Computed values

According to HISS, Os(Ti) in tetragonal TiSrO₃ in I4/mcm (spin magnetic moments of 0 and 1 μB in charge states +4 and +3, respectively) (remark: an unsure charge correction; depends on the cell's size; may include a distortion of the host itself; such values missed their lab check) has a photon energy of vertical emission on electron capture at charge +4, if radiative of 2.40 eV and a vertical absorption energy for exciting a valence band electron to the defect at charge +4 of 1.65 eV. According to LDA on r2SCAN+rVV10 geometries, a shorted MIM capacitor with a wurtzite Al₀.₈₆B₀.₁₄N(0001) dielectric and Pt(111) electrodes (8 cation layers thick, ordered alloy with minority cations in zigzag chains, fcc Pt strained to match the film, abrupt interfaces, single domain) (remark: the same calculation in r2SCAN+rVV10 missed its lab check; an electrode reconstructed; includes any change in the interface's bonding) has a ΔφBn on switching P from pointing toward the electrode to pointing away from it of 0.06 eV. According to rev-vdW-DF2, the band of the symmetric Mo-O stretch of O bonded to Ga and Mo (mixed with the Ga-O stretch of O bonded to Ga and Mo; one mode per cell) at the reacting site after the step O-H* + O-MoO2Cl* → (O)2MoO2* + HCl (earlier: MoO2Cl2 binds at O-H and loses Cl as HCl) on a-InGaZnO₄ with 6.9 surface OH sites per nm² (cell area 1.2 nm²) (remark: not checked against measurements; one small patch, and a learned potential made the glass; the product may have lower forms) has an IR intensity per cell with the field normal to the surface of 18 km/mol. According to harmonic transition-state theory on optB88-vdW//rev-vdW-DF2, the reaction HCHO* → HCO* + H* on Ru(0001) precovered with 1.3 dmbd per nm² (1.59 nm² cell, dmbd: 2,3-dimethylbutadiene) (remark: the same calculation in rev-vdW-DF2 missed its lab check on clean surfaces' barriers) has a log10 of the forward rate constant in s⁻¹ at 200 °C of 12.0, a log10 of the forward rate constant in s⁻¹ at 300 °C of 12.3 and a log10 of the forward rate constant in s⁻¹ at 400 °C of 12.5. At the r²SCAN level, Ti diffusion by exchange with a vacancy in V₂N in P3̄1m (V-site substitutional–vacancy pair, vacancy also on the V site) (remark: not checked against measurements; a lower path may be missing; activation energies built on it missed their lab check) shows a barrier to migration parallel to the (001) plane of 2.55 eV, an upper bound on the migration barrier for three-dimensional diffusion of 2.59 eV and a highest saddle-point energy for solute jumps, relative to the most stable solute–vacancy pair of 2.43 eV. At the r2SCAN ΔSCF on r2SCAN+rVV10 geometries level, a C atom (in C2H6N; bonded to 3 H and N; one of 2 alike) of the adsorbed product of the step Hf(NMe2)4 → Hf(NMe2)3* + NMe2* on clean (101̄0)-oriented GaN surface (coverage 1.01 × 10¹⁴ cm⁻²) (remark: not checked against measurements; the product may have lower forms) shows a core-level C 1s binding-energy shift relative to C bonded to 3 H and N in gaseous Hf(NMe2)4, a mean over 8 such atoms of -0.57 eV, a ΔEIS(C 1s) relative to C bonded to 3 H and N in gaseous Hf(NMe2)4, averaged over 8 such atoms of 0.84 eV and a ΔBE_final(C 1s) vs. gas-phase TDMAHf, C with 3 H and N neighbours, mean over 8 such atoms of -1.41 eV. According to r2SCAN+rVV10, the band of the bend of OH bonded to Si (mixed with the Si-O stretch of OH bonded to Si; the 4th highest in wavenumber of 4 such; one mode per cell) at the reacting site after the step O-H* + Hf(NMe2)4 → O-Hf(NMe2)3* + HNMe2 on OH-terminated 4H-SiC(0001) (one OH per surface Si atom) (cell area 1.0 nm²) (remark: an idealized termination; the product may have lower forms) has a harmonic wavenumber of 919 cm-1 and a harmonic frequency ω of the deuterated analog (D for H) of 677 cm-1. According to r2SCAN+rVV10//rev-vdW-DF2, the reaction SiHCl3* → SiCl3* + H* on Ru/Si-terminated CsCl-type RuSi(110) precovered with 2.1 tmm per nm² (0.97 nm² cell, tmm: trimethylenemethane) (remark: the same calculation in rev-vdW-DF2 missed its lab check on clean surfaces' barriers; it may split as it lands; a lower path may have been missed) has a transition-state energy relative to the adsorbed reactant of 0.05 eV. According to LDA, (Mg, Ti)-codoped Al₀.₇₅Sc₀.₂₅N in the rocksalt structure (8.33% and 8.33% of cation sites, respectively) (σ = 0, single SQS configuration, Al₂₈Sc₁₂Ti₄Mg₄N₄₈) (remark: the same calculation in r2SCAN+rVV10 missed its lab check) has an E − Ewz of -44.0 meV per formula unit. According to rev-vdW-DF2, the band of the antisymmetric Mo-Cl stretch of Cl bonded to Mo (one mode per cell) at the reacting site before the step O-MoCl4* + SiH4 → O-MoHCl3* + SiH3Cl (earlier: MoCl5 binds at O-H and loses Cl as HCl) on OH-terminated α-cristobalite SiO₂(101) with 4.9 single Si-OH groups per nm² (cell area 1.6 nm²) (remark: such values missed their lab check in r2SCAN+rVV10) has a harmonic wavenumber of 421 cm-1. According to RPBE-D3(0) on r2SCAN+rVV10 geometries, 1H-MoS₂ monolayer (free-standing) with two nearest-possible S vacancies on opposite faces, plus one B atom (remark: r2SCAN+rVV10 missed the one such barrier measured; bonds of the sheet break open; only between two bound sites, not for getting free; leaving the opening costs more; partly strain, at r2SCAN+rVV10's lattice constant) has a ΔE‡ for passage through the sheet (from the landing site) of 0.70 eV. According to rev-vdW-DF2, a bilayer of SnSSe (S-Sn-Se from the bottom) on HfSe2 in AbC CbA stacking (sites lettered from the bottom, anions in capitals, strained to a common lattice) (remark: not checked against measurements; rough, as the gap is nearly or fully closed; sensitive to the choice of valence shells) has a total energy relative to the AbC AcB stacking of 80.62 meV per unit cell and a distance from the top atomic plane of the lower layer to the bottom atomic plane of the upper layer of 3.630 angstrom. According to r²SCAN, interstitial H near the interfaces of the Hf₀.₅Zr₀.₅O₂/SiO₂/Si(001) structure (0.7 Å into the amorphous SiO2 from interface 2, the first interface of SiO2 with Hf0.5Zr0.5O2, bonded to 1 O at charge +1, bonded to 1 Hf + 1 Zr at charge -1, Fermi level at the VBM of Si, against H2 molecules) (remark: one site in one model; not checked against measurements) has a defect formation energy in charge state +1 of 0.11 eV. At the HSE06 ΔSCF on r2SCAN+rVV10 geometries level, a C atom (bonded to 3 H and N; C-N 1.50 Å; one of 2 alike) of intact adsorbed SiMe2(NMe2)2 on bare m-HfO₂(001) surface (coverage 0.95 × 10¹⁴ cm⁻²) (remark: not checked against measurements; the surface is metastable, as it has a lower form; a bond of the surface opens) shows a ΔEb(C 1s) vs. C bound to 3 H and one N in gaseous (CH3)2Si[N(CH3)2]2 of 0.26 eV. According to r2SCAN molecular dynamics, the recoil ejection of Si from the surface of bare C54-TiSi2(001) (kick along the outward normal to the Si atom, which has 4 Si-Ti and 3 Si-Si bonds to the surface and is outermost, 1.57 nm² cell at 0 K, one trajectory after a recoil of 5.949 eV) has a rise in potential energy 80.44 fs into the simulation of 4.82 eV, a rise in potential energy 107.01 fs into the simulation of 5.13 eV and a rise in potential energy 138.81 fs into the simulation of 5.16 eV. According to PBEsol on rescaled r2SCAN geometries, an extra B atom in amorphous Ti35Al15N50 (mean over cells, without zero-point energy) (remark: not checked against measurements; the glass itself settled at a site, which makes this unsure; a most stable site has a host atom moved to another place, and a lower one may have been missed; a site's energy may be too low, if the glass itself settled; a cell of the glass isn't fully settled; a learned potential made the glass) has a dissolution energy at the most stable site, per atom, with α-rhombohedral B as reference of -0.73 eV. According to LAK on r2SCAN geometries, a Zn atom (bonded to 5 O; 3.86 Å from the defect) at an O vacancy (charge +2; the missing O was bonded to 3 Ga; nearest metals Ga at 2.0 Å, Ga at 2.2 Å, Ga at 2.2 Å, Ga at 3.1 Å and Ga at 3.6 Å) in amorphous Ga-Zn mixed oxide with a molar Ga-to-Zn ratio of 5:1 (remark: such values missed their lab check; a learned potential made the glass) has a ⁶⁷Zn C_Q of -11.9 MHz. At the LC-ωPBE-D3(BJ)/SMD//B3LYP-D4 level, the reaction HF + SiF(OH)₂(GeH₃) → SiF₂(OH)₂ + GeH₄ in aqueous solution (1 M in pure H2O, no dissociation, no explicit solvent waters) (remark: checked against only a few measurements; the continuum hydrates HF too weakly) shows a change in Gibbs energy on reaction at 25 °C of -128.6 kJ/mol. According to rev-vdW-DF2, B₂H₆(ads) on clean Cu(100) (associative (non-dissociative) adsorption at 0.99 nm⁻²) (remark: the same calculation in r2SCAN+rVV10 missed its lab check) has an energy of adsorption, negative when adsorption is favorable of -0.28 eV. According to r²SCAN, an O atom (bonded to 4 Zn; 2.89 Å from the defect) at an O vacancy holding two H (charge 0; as two H on metals; the missing O was bonded to 2 Ga and 1 Zn; nearest metals Ga at 1.8 Å, Zn at 2.0 Å, Ga at 2.8 Å, Zn at 3.2 Å and Zn at 3.3 Å) in amorphous Ga-Zn mixed oxide with a molar Ga-to-Zn ratio of 1:5 (remark: such values missed their lab check; a learned potential made the glass; includes a lasting rearrangement of the glass; the sign means little, as η is near 1) has a ¹⁷O quadrupolar coupling constant C_Q of 1.10 MHz and an electric-field-gradient (EFG) asymmetry η of 0.94. At the optB88-vdW//rev-vdW-DF2 level, Al(acac)I adsorbed on Al/Cu-terminated η2-CuAl(001) (axes b < c < a) (acac: acetylacetonate) (remark: the same calculation in rev-vdW-DF2 missed its lab check) shows an E_f [Al(s)/CH₄(g)/H₂O(g)/HI(g)/H₂(g) references] of -0.24 eV. According to r²SCAN, an ordered alloy with B on 1 of 8 In sites in InP in F4̄3m (neutral In₇BP₈ supercell, space group F4̄3m, uniaxial tension along [111], all other stress components relaxed) has a true tensile stress at 1% strain of 1.19 GPa, a true tensile stress at 2.5% strain of 2.89 GPa, a true tensile stress at 3.8% strain of 4.20 GPa, a true tensile stress at 4.4% strain of 4.76 GPa and a true tensile stress at 5% strain of 5.13 GPa. According to r2SCAN+rVV10, the ligand transfer F* + Ga(CH3)3 → CH3* + GaF(CH3)2, which hands CH3 to a top Al atom (originally bonded to 2 O and 2 F) on amorphous Al2O3 with 7.2 F per nm² (1.11 nm² cell) (remark: one patch of a glass that a learned potential made; the surface is metastable, as it has a lower form) has a product-state length of the new C-Al bond of 1.92 angstrom. At the PBEsol level, t-phase ZrO₂ (space group P42/nmc) with 3.12 cation% Ge and 3.12 cation% Ce (σ = 0, single SQS configuration, Zr₃₀GeCeO₆₄) (remark: the same calculation in r2SCAN+rVV10 missed its lab check) shows an energy referenced to the polar Pca21 structure of -7.9 meV per formula unit.